According to r2SCAN+rVV10, the reaction O-H* + O-ZnEt* → (O)2Zn* + C2H6 (later ligand exchange; following O-H* + ZnEt2 → O-ZnEt* + C2H6; the grafted Zn is bonded to one O and one OH of the surface) on hydroxylated rutile SnO2(110) with 4.7 on-top OH and 4.7 bridging OH per square nanometre (1.29 nm² supercell) (remark: this method missed its lab check on barriers; sensitive to the slab's thickness) has an Ea of 0.75 eV and a barrier for the back reaction of the adsorbed products of 0.78 eV. According to HSE06-D3(BJ)//r2SCAN+rVV10, the reaction SH* → S* + H* (decomposition of an adsorbed fragment; the group's H moves to a surface Ge atom that is two bonds from its site, and its S atom bonds to a surface Ge atom that is bonded to its site) at the two atoms of one dimer (Ge-SH and Ge-H) on otherwise clean Ge(001)-(2×1) surface (2.56 nm² supercell) (remark: r2SCAN+rVV10 missed its lab check on barriers; may be too high, as neighbouring dimers tilt alike at a saddle) has an Ea of 1.28 eV and an Ea,rev of 1.22 eV. According to r2SCAN+rVV10, the reaction TiCl4 → TiCl3* + Cl* (dissociative adsorption) on m-HfO2(-111) surface, adsorbate-free (cell area 1.31 nm²) (remark: this method missed its lab check on barriers) has an Ea (from the adsorbed state) of 0.36 eV, an ETS relative to the separated reactants of -2.78 eV and an Ea,rev of 0.27 eV. At the rev-vdW-DF2//r2SCAN+rVV10 level, the etch step (*O)SiCl3 + Cl2(g) → *OCl + SiCl4(g) (Cl2 breaking the last Si-O back bond; once the site has reacted with 2 HCl) on α-cristobalite SiO2(101) with 4.9 Cl per nm² (1.63 nm² cell) (remark: r2SCAN+rVV10 missed its lab check on barriers; a lower path may exist) shows an energy barrier from the adsorbed reactants to the transition state of 2.45 eV, a barrier height relative to the separated reactants of 2.18 eV, a transition-state energy relative to the adsorbed products of 1.20 eV and an effective barrier (largest energy rise from an earlier to a later state along the pathway, including desorption) of 2.45 eV.